Computed values

Task: estimate the LAK on r2SCAN geometries result for an O atom (bonded to 2 In and 1 Ga; 2.70 Å from the defect) at an O vacancy (charge 0; the missing O was bonded to 3 In and 1 Ga; nearest metals Ga at 1.6 Å, In at 2.1 Å, In at 2.6 Å, In at 2.6 Å and Ga at 3.6 Å) in a-In-Ga-O (cation ratio In:Ga = 1:1) (remark: such values missed their lab check; a learned potential made the glass).
Answer: quadrupole coupling C_Q of ¹⁷O 4.84 MHz

Task: estimate the HSE06 on r2SCAN geometries result for an O atom (bonded to 1 In and 2 Ga; 2.63 Å from the defect) at an O vacancy with one H 2.1 Å away (charge -1; as H on metal; the missing O was bonded to 2 Ga and 1 Zn; the metals nearest to the vacant site are Ga at 1.4 Å, Ga at 1.4 Å, Zn at 2.1 Å, In at 3.1 Å and Zn at 3.1 Å) in amorphous oxide with a metal composition of In:Ga:Zn = 1:1:2 (remark: such values missed their lab check; a learned potential made the glass; metals trap two of the electrons, and in HSE06 such forms are almost never as stable as charge +1).
Answer: quadrupole coupling C_Q of ¹⁷O 6.08 MHz

Q: What does HSE06 on r2SCAN geometries give for an O atom (bonded to 3 In and 1 Ga; 2.79 Å from the defect) at an O vacancy holding one H (charge +1; as H on metal; the missing O was bonded to 1 In, 1 Ga and 1 Zn; nearest metals Ga at 1.7 Å, In at 2.0 Å, Zn at 3.2 Å, Ga at 3.2 Å and In at 3.7 Å) in amorphous oxide with a metal composition of In:Ga:Zn = 3:2:1 (remark: such values missed their lab check; a learned potential made the glass; includes a lasting rearrangement of the glass)?
A: The quadrupole coupling C_Q of ¹⁷O is 2.68 MHz.

Q: What does DFT-r2SCAN give for an O atom (bonded to 2 In and 2 Zn; 2.86 Å from the defect) at an O vacancy (charge 0; the missing O was bonded to 2 In and 2 Zn; nearest metals In at 1.4 Å, Zn at 1.7 Å, In at 2.6 Å, Zn at 2.7 Å and Zn at 3.0 Å) in a-In-Zn-O (cation ratio In:Zn = 1:1) (remark: such values missed their lab check; a learned potential made the glass; it may ionize in a larger cell)?
A: The quadrupole coupling C_Q of ¹⁷O is -1.78 MHz and the field-gradient asymmetry η is 0.69.

Task: estimate the LAK on r2SCAN geometries result for an O atom (of a hydroxyl; neighbours Ga at 2.04 Å (which has 5 O), In at 2.17 Å (5 O), In at 2.49 Å (5 O); H at 1.002 Å; 1.0 Å from the defect) at an O vacancy holding two H (charge +2; as one H on metal and a hydroxyl; the missing O was bonded to 3 In and 1 Ga; nearest metals Ga at 2.0 Å, In at 2.1 Å, In at 2.2 Å, In at 2.4 Å and In at 3.6 Å) in a-In-Ga-O (cation ratio In:Ga = 3:1) (remark: such values missed their lab check; a learned potential made the glass).
Answer: quadrupole coupling C_Q of ¹⁷O -4.73 MHz and field-gradient asymmetry η 0.68

Q: What does r2SCAN with semicore states give for an O atom (bonded to 3 In at 2.12 to 2.18 Å) in a-In-Ga-O (cation ratio In:Ga = 2:1) (defect-free, melt-quenched sample 8) (remark: such values missed their lab check; a learned potential made the glass; the sign means little, as η is near 1)?
A: The quadrupole coupling C_Q of ¹⁷O is -4.83 MHz.

Task: estimate the r2SCAN with semicore states result for an O atom (bonded to 3 In and 1 Zn at 2.03 to 2.34 Å) in amorphous oxide with a metal composition of In:Ga:Zn = 2:3:1 (defect-free, melt-quenched sample 7) (remark: such values missed their lab check; a learned potential made the glass).
Answer: quadrupole coupling C_Q of ¹⁷O 3.18 MHz

Q: What does DFT-r2SCAN give for an O atom (bonded to 3 Ga and 1 Zn; 2.94 Å from the defect) at an O vacancy holding one H (charge +1; as H on metal; the missing O was bonded to 2 Ga; nearest metals Ga at 1.8 Å, Ga at 2.4 Å, Zn at 2.7 Å, Ga at 2.9 Å and Zn at 3.0 Å) in amorphous In-Ga-Zn oxide (In:Ga:Zn = 1:4:1) (remark: such values missed their lab check; a learned potential made the glass)?
A: The quadrupole coupling C_Q of ¹⁷O is -2.85 MHz and the field-gradient asymmetry η is 0.85.

Task: estimate the LAK on r2SCAN geometries result for an O atom (bonded to 4 Zn; 2.57 Å from the defect) at an O vacancy holding two H (charge +2; as one H on metal and a hydroxyl; the missing O was bonded to 1 Ga and 3 Zn; nearest metals Ga at 1.7 Å, Zn at 2.1 Å, Zn at 2.1 Å, Zn at 2.3 Å and Zn at 3.4 Å) in amorphous Ga-Zn oxide (Ga:Zn = 1:5) (remark: such values missed their lab check; a learned potential made the glass).
Answer: quadrupole coupling C_Q of ¹⁷O 2.64 MHz

Task: estimate the LAK on r2SCAN geometries result for an O atom (bonded to 1 Ga and 2 Zn at 1.80 to 1.97 Å) in a-Ga-Zn-O (cation ratio Ga:Zn = 2:1) (defect-free, melt-quenched sample 3) (remark: such values missed their lab check; a learned potential made the glass).
Answer: quadrupole coupling C_Q of ¹⁷O 5.30 MHz

Task: estimate the HSE06 on r2SCAN geometries result for an O atom (bonded to 2 In, 1 Ga and 1 Zn; 2.85 Å from the defect) at interstitial H (charge -1; as H on metal; nearest metals Ga at 1.5 Å, Ga at 2.7 Å, Ga at 2.8 Å, Ga at 3.2 Å and Zn at 3.3 Å) in reduced-density amorphous InGaZnO4 (ρ = 5.53 g cm⁻³) (remark: such values missed their lab check; a learned potential made the glass; usually not the lowest form at this charge; includes a lasting rearrangement of the glass).
Answer: quadrupole coupling C_Q of ¹⁷O -2.15 MHz

Task: estimate the LAK on r2SCAN geometries result for an O atom (bonded to 3 Ga at 1.82 to 1.95 Å) in amorphous Ga-Zn oxide (Ga:Zn = 5:1) (defect-free, quenched sample 4) (remark: such values missed their lab check; a learned potential made the glass).
Answer: quadrupole coupling C_Q of ¹⁷O 4.52 MHz